Within r2SCAN, Au₂AgGa in No. 123 is found to have a ħω_p (intraband, unscreened) of 8.45 eV, a smallest principal Drude plasma energy ħω_p of 7.45 eV, a Q_LSP (−ε′/ε″) at 633 nm of 1.1, an opaque-surface solar absorptance α_sol of 19 %, a luminous transmittance of a 10 nm thick film of 26 % and a bandwidth of hyperbolic dispersion of 0.00 eV.

UNiRuPt in No. 47 was studied in r2SCAN, where its real permittivity ε′ at 633 nm equals 17 and its absorptive part ε2 of the complex permittivity for 633 nm light equals 29.